Calculations on CuPdSb2 (P-3m1) with SevenNet-l3i5 (machine-learned potential) (remark: without LO-TO splitting) yield a highest-frequency Γ mode without LO–TO splitting of 193 1/cm.
Calculations on Be3ZnSe4 (P-43m) with DFT (LDA) yield an average volume per atom of 17.7 A^3/atom.